wurtzite AlN doped with 8.33% B on the cation sites, with the dopants aligned in continuous columns along the c axis, no external stress, supercell composition Al44B4N48, one polar domain / HSE (remark: not checked against measurements) / second-order elastic constant C11: 425 GPa / second-order elastic constant C12: 146 GPa / second-order elastic constant C13: 116 GPa / second-order elastic constant C33: 391 GPa / second-order elastic constant C44: 130 GPa
low-density amorphous InGaZnO4 (5.24 g/cm³), Ga atom (bonded to 4 O; to 5 O without the defect; 2.60 Å from the defect) at an O vacancy holding one H (charge -1; as H on metal; the missing O was bonded to 1 In, 2 Ga and 1 Zn; nearest metals Zn at 1.6 Å, In at 2.0 Å, Ga at 2.3 Å, In at 3.2 Å and Ga at 3.4 Å) / HSE06 on r²SCAN geometries (remark: such values missed their lab check; a learned potential made the glass; it may ionize in a larger cell; metals trap two of the electrons, and in HSE06 such forms are almost never as stable as charge +1; the sign means little, as η is near 1) / ⁷¹Ga NMR quadrupolar coupling parameter C_Q: -21.5 MHz